{"compound": "HfZr2Ti3N6", "space_group": "Cm", "system": "S substituting for N (next to 1 Hf, 3 Ti and 2 Zr), 8.33% S", "method": "DFT-PBEsol", "DOS within ~0.4 eV of EF [states/eV per atom]": 0.373}
{"compound": "WNbSSe3", "space_group": "P3m1, trigonal", "system": "neutral W-site vacancy, 24 atoms per supercell", "method": "GFN1-xTB (tight binding)", "DOS within ~0.4 eV of EF [states/eV per atom]": 0.882}
{"compound": "AgAu3", "space_group": "R-3m, rhombohedral", "system": "neutral Ag-site vacancy, 32 atoms per supercell", "method": "DFT-PBEsol", "remark": "doubtful", "DOS within ~0.4 eV of EF [states/eV per atom]": 0.356}
{"compound": "CoNi3Si8", "space_group": "Pmmm", "method": "DFT-r2SCAN", "remark": "doubtful", "DOS within ~0.4 eV of EF [states/eV per atom]": 0.159}
{"compound": "hcp Al", "space_group": "P63/mmc", "system": "In substituting for Al, 1.39% In", "method": "DFT-PBEsol", "remark": "doubtful", "DOS within ~0.4 eV of EF [states/eV per atom]": 0.479}
{"compound": "NbMn2Al", "space_group": "Fm-3m", "system": "neutral Mn-on-Al antisite, 32-atom cell", "method": "DFT-PBE", "remark": "doubtful", "DOS within ~0.4 eV of EF [states/eV per atom]": 0.837, "spin polarisation near the Fermi level [%]": -52.20, "net spin magnetisation per cell [μ_B]": 15.78, "maximum local spin moment [μ_B]": 1.325}
{"compound": "Al2La2I", "space_group": "P63/mmc, hexagonal", "method": "PW91", "DOS within ~0.4 eV of EF [states/eV per atom]": 0.529}
{"compound": "Cr3Ge2", "space_group": "P-6m2, hexagonal", "system": "Si incorporated on the Ge sublattice (3-fold site), on 1 of 12 sublattice sites", "method": "rVV10", "DOS within ~0.4 eV of EF [states/eV per atom]": 0.797}
{"compound": "pyrite-type NiS2", "space_group": "Pa-3", "system": "Pt substituting for Ni, 1 in 8", "method": "DFT-PBE", "DOS within ~0.4 eV of EF [states/eV per atom]": 0.707, "net spin magnetisation per cell [μ_B]": 0.000, "maximum local spin moment [μ_B]": 0.000}
{"compound": "A15 triniobium tin", "space_group": "Pm-3n, cubic", "system": "As incorporated on the Sn sublattice, dopant: As, 25%", "method": "LDA (VWN)", "remark": "doubtful", "DOS within ~0.4 eV of EF [states/eV per atom]": 0.905}
{"compound": "Zr2CN", "space_group": "P4/mmm, tetragonal", "method": "rSCAN", "DOS within ~0.4 eV of EF [states/eV per atom]": 0.228}
{"compound": "TiWO4", "space_group": "Cm, monoclinic", "system": "Nb incorporated on the W sublattice (site 1 of 2), dopant: Nb, 25%", "method": "PBE+rVV10L", "DOS within ~0.4 eV of EF [states/eV per atom]": 0.266}